First-principles data

| formula | symmetry | case | theory | result |
|---|---|---|---|---|
| Y2CdSe4 | Cmc2_1 | (130) face | r2SCAN+rVV10 | ionization potential (IP) 5.25 eV |
| BaCa3Te4O16 | P2 | - | r²SCAN | energy relative to the most stable decomposition products 24 meV per atom |
| RbSiF5 | Cm | - | r2SCAN+rVV10 | atomic volume 18.6 Å^3/atom |
| MgSnI4 | P-3m1 | - | r²SCAN | volumetric mass density 4.55 g/cm^3; energy relative to the most stable decomposition products 16 meV per atom; cohesive energy 2.53 eV atom⁻¹ |
| Ti3Ga2N2 | P-3m1 | (01-16) face | r²SCAN | work function 3.78 eV |
| Zr3V2MnGe3 | Pmmn | - | r²SCAN | magnetic moment 0.00 μB/atom |
| ordered OsGe0.25Si0.75 | R3 | - | r²SCAN | formation energy per atom -0.24 eV atom⁻¹ |
| PaSiSe | P4/nmm | - | r²SCAN | volumetric mass density 8.66 g/cm^3; energy relative to the most stable decomposition products 56 meV per atom; cohesive energy 5.58 eV atom⁻¹; electronic DOS g(E_F) 0.84 per eV per atom |
| BaHfSi3O9 | P-6c2 | - | r²SCAN | magnetic moment 0.00 μB/atom |
| KMn5Ge3 | Cmcm | - | r²SCAN | volumetric mass density 5.09 g/cm^3; energy relative to the most stable decomposition products 29 meV per atom; cohesive energy 3.35 eV atom⁻¹; electronic DOS g(E_F) 0.40 per eV per atom |
| HfGe2O6 | P-31m | - | r²SCAN | formation energy per atom -2.47 eV atom⁻¹ |
| MgRe2N4 | Pbcn | - | r²SCAN | volumetric mass density 10.01 g/cm^3; cohesive energy 5.68 eV atom⁻¹ |